DFT results

crystal, space group, system, theory, remark, result
hexagonal VS, P-6m2, "(11-20) slab, 9.3 Å film", DFT (LDA), -, WF 4.23 eV
HfZr2CN2, I4/mmm, "(110) surface, 11.4 Å film", r2SCAN+rVV10, -, "near-Fermi-level density of states (DOS, window half-width ≈ 0.2 eV) 0.255 states/eV per atom"
trigonal IrRu3Cu2, P-3m1, -, DFT-HSE06, -, "near-Fermi-level density of states (DOS, window half-width ≈ 0.4 eV) 0.679 states/eV per atom"
Sn2SeSC2N2F2, Pmn21, -, rev-vdW-DF2, -, "energy of mixing ΔE_mix (reference states: SnSCNF and SnSeCNF, both in space group Pnma) 0.342 meV per atom"
trigonal CoAl6Ge2, P31m, -, DFT-PBEsol, -, "near-Fermi-level density of states (DOS, window half-width ≈ 0.4 eV) 0.297 states/eV per atom"
monoclinic CoPt3Ni2, C2/m, "neutral antisite platinum on the nickel sublattice (site 3 of 3), 36-atom cell, from the pure elements", DFT-r2SCAN, -, energy of formation 0.26 eV
corundum-type In2O3, R-3c, "Rh substituting for In, 1 in 12", M05-2X, -, theoretical electronic gap between occupied and empty levels 5.828 eV
monoclinic SnSi5C6, Cm, "indium-on-silicon substitution (site 2 of 5), 1 in 15", DFT-PBEsol, -, theoretical maximum gap around the Fermi energy 1.990 eV; theoretical electronic gap between occupied and empty levels 0.000 eV
ZrNbB2, C2, "C substituting for B (9-fold site), 1 in 14", DFT-HSE06, -, "near-Fermi-level density of states (DOS, window half-width ≈ 0.4 eV) 0.252 states/eV per atom"
tetradymite-type Bi2Se2Te, -, "ruthenium-on-bismuth substitution, 1 in 14", DFT (LDA), doubtful: it includes the strain energy of another functional's geometry, energy of substitution 1.31 eV
TmAl3, Pm-3m, "(111) surface, 7.2 Å film", PET-OMat-S (machine-learned potential), -, specific surface energy 1.06 J/m²
cubic Ra2LuMoO6, Fm-3m, "neutral lutetium vacancy, 40-atom cell, from the pure elements", DFT-PBEsol, -, energy of formation 5.09 eV
rhombohedral CaCu3Se3, R-3, "magnesium-on-calcium substitution, 1 in 4", DFT-PBEsol, -, "near-Fermi-level density of states (DOS, window half-width ≈ 0.4 eV) 0.584 states/eV per atom"
monoclinic RbK3Au2Sb2, Pm, "neutral rubidium vacancy, 32-atom cell", RS-DDH, doubtful, total spin moment per cell 1 Bohr magnetons
monoclinic VMoAs4, Cm, "(010) slab, 6.5 Å film", HSE12s, doubtful: it includes the strain energy of another functional's geometry, specific surface energy 1.57 J/m²
Cu2HgSiSeTe3, Cm, "(010) surface, 12.8 Å film", OFR2, "doubtful: the cells may differ in a second way, such as a distortion that only some of them made, so their differences needn't come from the stated change", E_vac − E_CBM 4.69 eV